First-principles data

* GdIr4Zn (Cmmm): r2SCAN incompressibility 208 GPa